Simulation summary

compound, symmetry, theory, "lowest zone-center optical phonon frequency (MLIP, imaginary shown as negative) [1/cm]", maximum phonon frequency at Γ from a machine-learned interatomic potential (no NAC) [1/cm], MLIP-predicted frequency of the softest cell-doubling mode (negative for an unstable mode) [1/cm], "MLIP minimum phonon frequency ω_min (negative if imaginary, otherwise 0) [1/cm]", highest phonon wavenumber calculated with a machine-learning force field [1/cm], mean phonon frequency ⟨ω⟩ (MLIP) [1/cm]
NiCu4P2, Cmcm, "PET-MAD, harmonic, on a structure that the potential relaxed and DFT didn't", 16, 354, 8, 0, 354, 188